Calculated properties

1. ZnIrSrO5 in C2/c, Sr_Zn⁰, 32 atoms per supercell, pure elements as reference: PBEsol (remark: doubtful: the cells may be in different spin or electronic states, so their differences needn't come from the stated change) E_form -1.16 eV
2. Zn2Ni6Ge in P-62m: PBEsol C33 285.7 GPa, C44 57.83 GPa, VRH Poisson's ratio 0.343, longitudinal sound speed in the polycrystalline material 5.550 km s⁻¹, speed of sound (shear waves, polycrystal) 2.716 km s⁻¹, Debye temperature ΘD from the average sound velocity 405.2 K